crystal & space group & case & functional & remark & isotropic ²⁹Si hyperfine coupling a [MHz] & axial ²⁹Si hyperfine coupling b (A∥ = a + 2b) [MHz] \\
\hline
diamond cubic Si & Fd$\bar{3}$m, cubic & Cu$_{Si}$ center, charge 0, spin 1/2, about Cs symmetry, nucleus: Si with 4 Si at 2.36 to 2.37 Å, 4.46 Å from the atom with the most spin, mean of 2 alike & HSE & not the lowest state that a search found; not HSE06's ground state; may be spin-contaminated; sensitive to the k-mesh; rough, as it's sensitive to the k-mesh; the isotropic part lacks core polarization & -12.2 & -3.79 \\